First-principles data

Q: What does DFT (PBEsol) give for Co3 Ni1 Pt1 [R3m, no. 160] (+1.5% strain along the [010] axis, no transverse cell relaxation)?
A: The density of states N(E) averaged over approximately E_F ± 0.2 eV is 1.151 states/eV per atom, the electron spin polarization in an energy window around E_F is -71.93 %, the largest local magnetic moment (spin contribution) is 1.814 μ_B, the energy relative to the unstrained structure is 3.433 meV per atom and the axial stress under uniaxial loading (tensile positive) is 6.189 GPa.

Q: What does r2SCAN meta-GGA give for ordered GaTe₀.₅S₀.₅ [P3m1, no. 156] (P3m1 ordered phase, 17% dissimilar pairs) (remark: doubtful: it includes the strain energy of another functional's geometry)?
A: The energy difference ΔE with respect to the P-3m1 arrangement having 0% dissimilar-atom pairs is -0.076 meV per atom.

Task: estimate the HSE06 hybrid DFT result for Fe₃B (triiron boride) [Pnma, no. 62] ([001] axis strained uniaxially by +1.5%).
Answer: density of states N(E) averaged over approximately E_F ± 0.4 eV 0.321 states/eV per atom, electron spin polarization in an energy window around E_F -29.49 % and largest local magnetic moment (spin contribution) 3.071 μ_B

Task: estimate the SevenNet-0 (machine-learned potential) result for Ag2 Cu1 Sn1 [Fm-3m, no. 225].
Answer: elastic stiffness coefficient c11 63.22 GPa, elastic stiffness coefficient c12 89.06 GPa and elastic stiffness coefficient c44 19.61 GPa